Simulation summary

Compound	Case	Theory	Remark	log10 of the Ru(0001)/SiOCH uptake rate ratio at 250 °C	log10 of the Ru(0001)/SiOCH uptake rate ratio at 350 °C
clean Ru(0001) vs. SiOCH modelled as methylated a-SiO₂ with 2.8 Si-CH₃/nm² and 1.4 OH/nm²	initial uptake of bis(ethylcyclopentadienyl)ruthenium after the inhibitor 1,2,4-triazole (100 Pa; a full layer wherever it stays), p_precursor = 10 Pa	transition-state theory on r2SCAN+rVV10 (no better than guessing on published processes)	this method missed its lab check on sticking probabilities; first steps on ideal surfaces, not a film's selectivity; one patch of a glass that a learned potential made; the slab may have a lower form; this approach missed its lab check on selectivity; uptake on Ru(0001) is rough; uptake on SiOCH may be too high	14.2	11.1